Simulation summary

Pt4Si [#65] by r²SCAN -> magnetic moment 0.00 μB per atom
Gd3Y13O24 [P1] by r²SCAN (remark: the magnetic order is undecided) -> magnetic moment 0.17 μB per atom
Bi2NiHfO6 [#2] by r2SCAN+U+rVV10 -> magnetic moment 0.00 μB per atom
HfFe3Ag2As4 [Pm] by r2SCAN+rVV10 -> magnetic moment 0.00 μB per atom
CoAl2TiO6 [#146] by r2SCAN+U -> magnetic moment 0.00 μB per atom
Fr3(TeO3)I [#143] by r2SCANh -> magnetic moment 0.00 μB per atom
PdZrF8 [C2/c] by r2SCAN+rVV10 -> magnetic moment 0.00 μB per atom
Cr2CAs [#194] by r²SCAN -> magnetic moment 0.00 μB per atom
ScMg2Si2 [#14] by r²SCAN -> magnetic moment 0.00 μB per atom
ZnBeTe2 [#65] by r2SCAN+rVV10 -> magnetic moment 0.00 μB per atom
MoNi4P [Pmma] by r²SCAN (remark: the magnetic order is undecided) -> magnetic moment 0.14 μB per atom
Ti2(CN2)3 [#167] by r²SCAN (remark: the magnetic order is undecided) -> magnetic moment 0.18 μB per atom
NiRhAs [#129] by r²SCAN -> magnetic moment 0.00 μB per atom
Mo4O11 [Pc] by r2SCAN+U (remark: the magnetic order is undecided) -> magnetic moment 0.13 μB per atom
Co3In2P4 [P21/m] by r2SCAN+rVV10 (remark: the magnetic order is undecided) -> magnetic moment 0.13 μB per atom
Ta7C [#2] by r²SCAN -> magnetic moment 0.00 μB per atom
OsSb2O6 [#2] by r²SCAN -> magnetic moment 0.00 μB per atom
luzonite-type Ga0.75Al0.25As by r²SCAN -> magnetic moment 0.00 μB per atom
Li3Ni2As2Cl [#139] by r²SCAN -> magnetic moment 0.00 μB per atom
Ti6Cr6Ge3SiSb2 [P-6] by r²SCAN -> magnetic moment 0.60 μB per atom
Mn3Te4 [#227] by r²SCAN -> magnetic moment 1.86 μB per atom
CoGaB [C2/c] by r²SCAN -> magnetic moment 0.00 μB per atom
Bi2Ge2S5 [#6] by r2SCAN+rVV10 -> magnetic moment 0.00 μB per atom
Y4FeAs4O [#8] by r2SCAN+rVV10 -> magnetic moment 0.00 μB per atom
Mn4Al11 [#2] by r²SCAN -> magnetic moment 0.14 μB per atom
Ti3S4F [P63/mmc] by r2SCAN+rVV10 (remark: the magnetic order is undecided) -> magnetic moment 0.00 μB per atom
Li2GeIrO6 [Pnn2] by r²SCAN -> magnetic moment 0.00 μB per atom
TiVO4 [C2/m] by r2SCAN+U (remark: the magnetic order is undecided) -> magnetic moment 0.17 μB per atom
Sr2MgWO6 [#87] by r²SCAN -> magnetic moment 0.00 μB per atom
Rh2ZrO5 [#2] by r²SCAN -> magnetic moment 0.00 μB per atom
AuInHfF6 [#111] by r²SCAN -> magnetic moment 0.00 μB per atom
Pd5Hg8Te2 [#115] by r2SCAN+rVV10 -> magnetic moment 0.00 μB per atom